Simulation summary

r2SCAN+rVV10 run on tetragonal Pt5InAs in P4/mmm, tetragonal finished: B_0 = 220 GPa
r2SCAN+rVV10 run on BaSn2Cl6 in P-31m finished: B_0 = 25 GPa